Simulation summary

* tetragonal Cs2F5NaNbO [I4mm, no. 107]: PBEsol electronic density of states near the Fermi level (within about 0.4 eV) 0.293 states/eV per atom
* trigonal ordered Hf0.75Zr0.25S1.25Te0.75 [P3m1, no. 156]: rev-vdW-DF2 electronic density of states near the Fermi level (within about 0.4 eV) 0.230 states/eV per atom
* tetragonal Ag4Ga3MgSr2 [P-4m2, no. 115], neutral antisite Mg on the Ag sublattice (site 1 of 3), 30 atoms per supercell: r2SCAN electronic density of states near the Fermi level (within about 0.4 eV) 0.488 states/eV per atom
* HfZrMoN3 [P-6m2]: PBEsol electronic density of states near the Fermi level (within about 0.4 eV) 0.534 states/eV per atom